Calculated properties

zinc-blende SiGe (F-43m), Y on Si's site, an ordered alloy, in its lowest form at each charge | DFT-HSE06 (remark: not checked against measurements) | relaxation volume in charge state 0 16.5 Å^3 | slope of the defect formation energy versus biaxial strain in the (001) plane (tensile positive) for charge state 0 -114 meV/% | rate of change of the formation energy with uniaxial-stress tensile strain along [110], q = 0, lowest value over orientations -57 meV/% | dE_f/dε for uniaxial stress ∥ [110] (ε > 0 in tension, q = 0, max. over orientations) -52 meV/%
silicon (Si), substitutional Al adjacent to substitutional N, lowest-energy structure taken separately for each charge | DD-r2SCAN | relaxation volume in charge state 0 -22.1 Å^3 | slope of the defect formation energy versus biaxial strain in the (001) plane (tensile positive) for charge state 0 173 meV/% | rate of change of the formation energy with uniaxial-stress tensile strain along [110], q = 0, lowest value over orientations 77 meV/% | dE_f/dε for uniaxial stress ∥ [110] (ε > 0 in tension, q = 0, max. over orientations) 85 meV/%
B2 NiAl (Pm-3m), Pt on Al's site | RPBE (remark: not checked against measurements) | Ω_rel 2.9 Å^3 | strain derivative of the formation energy under tensile biaxial strain in the (001) plane -19 meV/% | dE_f/dε (uniaxial stress ∥ [100], tensile ε > 0) -6 meV/%
copper (Cu), Au–vacancy pair, in the lowest-energy configuration along its migration path | DFT-r2SCAN (remark: a rival form or path lies close; the same calculation in PBEsol missed its lab check) | Ω_rel 2.7 Å^3
Mo3Si (Pm-3n), Co on Mo's site | DFT-r2SCAN (remark: it's magnetic in only some functionals) | ΔV_rel, 216-site supercell -3.5 Å^3 | d_min(defect–Mo) 2.43 angstrom | Q_Bader(Co), defect atom -0.04 e | on-site magnetic moment of the Co point defect, component along the net moment of the supercell 1.55 μB
c-boron nitride, C substituting for N adjacent to a H interstitial, lowest-energy structure taken separately for each charge | DFT-r2SCAN (remark: the pair may not be bound; not checked against measurements) | ΔV_rel (q = -2, EF = EV) 7.3 Å^3 | relaxation volume of the defect with charge -2, electron chemical potential at the CBM 6.2 Å^3 | minimum dE_f/dε over defect orientations for biaxial tensile strain in the (001) plane, q = -2, EF at the VBM -287 meV/% | largest (most positive) strain derivative of the formation energy among defect orientations, (001) biaxial tension, charge state -2, Fermi level at the valence band maximum -265 meV/% | minimum ∂E_form/∂ε over orientations, uniaxial tension along [110] with lateral relaxation, charge state -2, Fermi level at Ev -164 meV/% | formation energy change per unit tensile strain under [110] uniaxial stress, highest value over orientations, q = -2, EF at the valence band maximum -124 meV/%
Ti2N (P42/mnm), O migration by the interstitial mechanism, at the highest saddle for diffusion along [001], O next to 4 Ti | DFT-r2SCAN (remark: rough, from a coarse k-mesh) | Ω_rel 3.4 Å^3
bixbyite indium(III) oxide (Ia-3, cubic), Hf substituting for In adjacent to an In monovacancy, in the lowest-energy configuration along its migration path | DFT-PBEsol (remark: not checked against measurements) | ΔV_rel (q = -2, EF = EV) 3.1 Å^3 | relaxation volume of the defect with charge -2, electron chemical potential at the CBM -7.5 Å^3
InGaZnO4 (P2/m), Li on Zn's site next to a vacancy of O, with its cations ordered, in its lowest form at each charge | DFT-HSE06 (remark: not checked against measurements) | ΔV_rel (q = +1, EF = EV) -0.8 Å^3 | relaxation volume of the defect with charge +1, electron chemical potential at the CBM 2.9 Å^3 | biaxial strain coefficient of the formation energy ((001) plane, tensile strain positive) in charge state +1, Fermi energy at the valence-band maximum -6 meV/% | formation energy change per unit tensile strain under [100] uniaxial stress, q = +1, EF at the valence band maximum -16 meV/%
magnesium oxide (MgO), B substituting for Mg adjacent to F substituting for O, lowest-energy structure taken separately for each charge | DD-r2SCAN (remark: not checked against measurements) | ΔV_rel (q = +1, EF = EV) 2.4 Å^3 | relaxation volume of the defect with charge +1, electron chemical potential at the CBM 12.8 Å^3
ruthenium (Ru), Pd–vacancy pair, in the lowest-energy configuration along its migration path | DFT-r2SCAN (remark: a rival form or path lies close; the same calculation in PBEsol missed its lab check) | Ω_rel -2.9 Å^3
baddeleyite-type hafnia, B interstitial, lowest-energy structure taken separately for each charge | DD-r2SCAN (remark: not checked against measurements) | ΔV_rel (q = +3, EF = EV) 4.9 Å^3 | relaxation volume of the defect with charge +3, electron chemical potential at the CBM 8.6 Å^3 | biaxial strain coefficient of the formation energy ((001) plane, tensile strain positive) in charge state +3, Fermi energy at the valence-band maximum -5 meV/% | formation energy change per unit tensile strain under [100] uniaxial stress, q = +3, EF at the valence band maximum 100 meV/%
bcc iron (Im-3m, cubic), substitutional Ag | RPBE (remark: this method missed its lab check) | Ω_rel 12.0 Å^3 | strain derivative of the formation energy under tensile biaxial strain in the (110) plane -147 meV/% | dE_f/dε (uniaxial stress ∥ [100], tensile ε > 0) -39 meV/%
aluminum nitride (AlN), C substituting for N, lowest-energy structure taken separately for each charge | DFT-HSE06 (remark: not checked against measurements) | ΔV_rel (q = +1, EF = EV) 4.7 Å^3 | relaxation volume of the defect with charge +1, electron chemical potential at the CBM 11.7 Å^3 | biaxial strain coefficient of the formation energy ((001) plane, tensile strain positive) in charge state +1, Fermi energy at the valence-band maximum -30 meV/% | minimum ∂E_form/∂ε over orientations, uniaxial tension along [100] with lateral relaxation, charge state +1, Fermi level at Ev -32 meV/% | formation energy change per unit tensile strain under [100] uniaxial stress, highest value over orientations, q = +1, EF at the valence band maximum 31 meV/%
SiC (P63mc), Ge on C's site at the stacking fault (4,1) on (0001), 4H polytype, Zhdanov numbers counted towards the Si face, charge 0 | r2SCAN (VASP) | relaxation volume at a bulk-like site far from the fault plane 16.8 Å^3
rhombohedral perovskite LAO, Mg substituting for Al, lowest-energy structure taken separately for each charge | HSEsol (remark: rough, as the host's stress is far from linear; not checked against measurements) | ΔV_rel (q = +1, EF = EV) 8.1 Å^3 | relaxation volume of the defect with charge +1, electron chemical potential at the CBM 6.3 Å^3